{"compound": "BiSbSeTe2", "space_group": "R3m, no. 160", "method": "optB88-vdW", "bulk modulus B [GPa]": 30}
{"compound": "Ge2BiSbTe5", "space_group": "Cm, no. 8", "system": "point defect Sb_Bi^0, pure-element reservoirs, 36-atom supercell", "method": "PBEsol", "formation energy [eV]": 0.16}